At the DFT-r2SCAN level, MnAl₂Si (P4₂/mnm, tetragonal) shows a volume of 15.1 Å3/atom.

At the the study of adsorption in HSE06+D4 (starting from r2SCAN's structures) level, the (110) face of RbCuO (I4/mmm, tetragonal) shows a CO adsorption energy (HSE06+D4) of -1.42 eV.

At the G0W0@r2SCAN (with r2SCAN's spin-orbit coupling added) level, half-Heusler TiPdSn (F-43m) shows a lowest direct bandgap relative to the fundamental bandgap (one-shot GW with spin-orbit interaction) of 0.92 eV.

According to DFT-r2SCAN, ordered Hf₀.₈Zr₀.₂N (I4/m, tetragonal) has a K0 of 278 GPa.